DFT results

r2SCAN with HSE06 band edges run on wurtz-kesterite Li2ZnSnSe4, Sb at the Sn position, growth conditions giving the lowest defect formation energy finished: defect formation energy of the +1 charge state for EF at the valence band edge = -0.71 eV, defect formation energy of the 0 charge state for EF at the valence band edge = 0.60 eV, defect formation energy of the -1 charge state for EF at the valence band edge = 2.46 eV
r2SCAN+U run on orthorhombic Cu2NiO3 (space group Pmmn) finished: computed energy gap = 1.2 eV
r²SCAN run on (111)-oriented cubic ScRh3C surface (space group Pm-3m), terminated by C over ScRh3 and, on the other side, terminated by ScRh3 over C finished: average surface formation energy = 2.10 J m-2, mean surface stress (fxx + fyy)/2 (tension positive) = 2.0 N/m
r²SCAN run on (110)-oriented cubic Mg3Cr2Al18 surface (space group Fd-3m), terminated by half a plane of MgCr over 2 Al finished: local moment on the chromium atoms nearest the surface = 3.53 μ_B
HSE06 run on orthorhombic ordered Cd0.5Zn0.5S (space group Pna21), Li at the Cd position (remark: further charges may be stable) finished: charge-state transition level (−/+) referenced to the VBM = 0.38 eV, charge-state transition level (−/+) under the CBM = 2.31 eV
r²SCAN run on (111)-oriented cubic Sr2Ir surface (space group Fm-3m), terminated by Sr over Ir finished: change in distance of the outermost Sr atoms from the slab midplane on relaxation = 0.13 Å
r2SCAN with HSE06 band edges run on trigonal Na14Cd2O9 (space group P-3), O self-interstitial finished: charge-state transition level (0/+) referenced to the VBM = 0.59 eV, donor ionization energy (0/+) = 2.29 eV, acceptor ionization energy (−/0) = 2.75 eV, charge-state transition level (−/0) under the CBM = 0.14 eV
r2SCAN with HSE06 band edges run on tetragonal BaZnAsF (space group P4/nmm), Al at the Zn position, growth conditions giving the lowest defect formation energy finished: defect formation energy of the +1 charge state for EF at the valence band edge = -0.78 eV, defect formation energy of the 0 charge state for EF at the valence band edge = 0.22 eV
r²SCAN run on CaSi2 (space group I41/amd), (112) surface, ending in Si over Ca finished: vacuum work function = 4.0 eV
r²SCAN run on (011)-oriented orthorhombic TlFe2S2 surface (space group Cmcm), terminated by S over S and Tl2Fe4, from the bulk band edges finished: electron affinity = 3.8 eV
r2SCAN+rVV10 with HSE06 band edges run on triclinic Sn(IO3)4 (space group P-1), Cr at the Sn position, chemical potentials set by the host's decomposition products finished: defect formation energy of the +3 charge state for EF at the valence band edge = -0.75 eV, defect formation energy of the +2 charge state for EF at the valence band edge = -1.18 eV, defect formation energy of the +1 charge state for EF at the valence band edge = -0.54 eV, defect formation energy of the 0 charge state for EF at the valence band edge = 0.58 eV, defect formation energy of the -1 charge state for EF at the valence band edge = 2.20 eV, defect formation energy of the -3 charge state for EF at the valence band edge = 10.14 eV
r2SCAN+U run on monoclinic CoB2O4 (space group C2/c) finished: net magnetic moment μ = 0.0 μ_B/atom
HSE06 run on monoclinic HfO2 (space group P21/c), Sn on Hf's site next to interstitial Cu finished: pair binding energy (positive if bound) for (Sn_Hf-Cu_i)³⁺ from Sn_Hf⁰ + Cu_i³⁺ = 0.14 eV, pair binding energy (positive if bound) for (Sn_Hf-Cu_i)²⁺ from Sn_Hf⁰ + Cu_i²⁺ = 0.10 eV, pair binding energy (positive if bound) for (Sn_Hf-Cu_i)⁺ from Sn_Hf⁰ + Cu_i⁺ = 0.09 eV, pair binding energy (positive if bound) for (Sn_Hf-Cu_i)⁻ from Sn_Hf²⁻ + Cu_i⁺ = 0.91 eV
r2SCAN+rVV10 run on (001)-oriented stannite Ag2CdSnSe4 surface, terminated by half a plane of Ag over 2 Se finished: half the trace of the surface stress tensor (tensile positive) = 0.3 N/m
r²SCAN run on (110)-oriented cubic ScPd surface (space group Pm-3m), terminated by ScPd over ScPd finished: E_surf = 1.3 J m-2
r2SCAN with HSE06 band edges run on α-PbO2-type TiO2, Si at the Ti position finished: charge-state transition level (0/+) referenced to the VBM = 0.76 eV, donor ionization energy (0/+) = 3.43 eV
r²SCAN run on tetragonal WO3 (space group P4/ncc) finished: minimum tungsten–oxygen bond distance d_min = 1.74 Å
r2SCAN+rVV10 with HSE06 band edges run on orthorhombic Ba2In5P5 (space group Pnma), Ge at the P position, Wyckoff position 4c at (0.3, 0.25, 0.12) finished: acceptor ionization energy (−/0) = 0.03 eV, charge-state transition level (−/0) under the CBM = 0.83 eV
r²SCAN run on luzonite-type In0.25Ga0.75P finished: minimum gallium–phosphorus bond distance d_min = 2.38 Å, minimum indium–phosphorus bond distance d_min = 2.51 Å
r²SCAN run on hexagonal La2O3 (space group P-3m1), N on O's site next to Si on La's site finished: pair binding energy (positive if bound) for (N_O-Si_La)⁰ from N_O⁻ + Si_La⁺ = 0.57 eV, pair binding energy (positive if bound) for (N_O-Si_La)²⁻ from N_O⁻ + Si_La⁻ = 0.34 eV
r2SCAN+rVV10 run on rhombohedral Pt3AlO8 (space group R-3m) finished: DOS at EF with SOC = 0.41 per eV per atom, spin-orbit-corrected cohesive energy E_coh = 4.68 eV/atom
r2SCAN+rVV10 run on V2Te9 (space group C2/c), (010) surface, ending in 3 Te over 2 Te, from the bulk band edges finished: electron affinity = 4.4 eV
HSE06 run on C14H10N6S4Zn (space group P21212), P on N's site, site 4c at 0.05 0.88 0.98 finished: charge-state transition level (+/2+) referenced to the VBM = 0.56 eV, charge-state transition level (+/2+) under the CBM = 2.07 eV, charge-state transition level (0/+) referenced to the VBM = 0.98 eV, donor ionization energy (0/+) = 1.65 eV
r²SCAN run on Nb2Rh2GaSb (space group I-42d), (101) surface, ending in half a plane of Rh over NbSb, Rh and NbGa, from the bulk band edges finished: electron affinity = 3.9 eV
r²SCAN run on (01-15)-oriented rhombohedral SmCuO2 surface (space group R-3m), terminated by half a plane of Cu over SmO2 finished: E_surf = 1.1 J m-2
HSE06 run on (010)-oriented monoclinic ZnBeSe2 surface (space group Cm), terminated by ZnBeSe2 over ZnBeSe2, from the bulk band edges finished: electron affinity = 2.8 eV
r2SCAN+rVV10 with HSE06 band edges run on monoclinic SnHPO4 (space group P21/c), S at the O position, Wyckoff position 4e at (0.49, 0.08, 0.77), chemical potentials fixed by the host's decomposition products finished: defect formation energy of the +2 charge state for EF at the valence band edge = -1.32 eV, defect formation energy of the +1 charge state for EF at the valence band edge = -0.42 eV, defect formation energy of the 0 charge state for EF at the valence band edge = 0.98 eV
HSE06 run on β-Si3N4, Hf-O pair (Hf_Si–O_N) finished: pair binding energy (positive if bound) for EF at the VBM = 0.71 eV, pair binding energy (positive if bound) for EF at midgap = 0.71 eV
r2SCAN with HSE06 band edges run on monoclinic RbBaScSi3O9 (space group P21/c), Mg at the Sc position (remark: further charges may be stable) finished: acceptor ionization energy (−/0) = 2.00 eV, charge-state transition level (−/0) under the CBM = 4.51 eV
r2SCAN+rVV10 with HSE06 band edges run on Mg2CdSe3 (space group Cc), In on Cd's site, in the growth that favours it most (remark: further charges may be stable) finished: defect formation energy of the +1 charge state for EF at the valence band edge = -1.63 eV, defect formation energy of the -1 charge state for EF at the valence band edge = 3.94 eV
r²SCAN run on (0001)-oriented rhombohedral Ca2Zr7O16 surface (space group R-3), terminated by 3 O over 3 Zr finished: ESS − EV (filled surface states) = 0.20 eV, half the trace of the surface stress tensor (tensile positive) = 5.3 N/m
r²SCAN run on (111)-oriented CsCl-type IrAl surface, terminated by Ir over Al finished: vacuum work function = 4.8 eV